Calculations on In3AlB2N6 (space group P31m) with PET-OMAD-S (machine-learned potential) (remark: doubtful: the cell and its end members may not have kept one structure) yield a mixing enthalpy with respect to P3m1 InAlN₂ and P3m1 InBN₂ of -9.587 meV per atom.
Calculations on In₃Al₂BN₆ (space group P31m, no. 157) with PBEsol (remark: doubtful: it includes the strain energy of another functional's geometry) yield a mixing enthalpy with respect to P3m1 InAlN₂ and P3m1 InBN₂ of -7.655 meV per atom.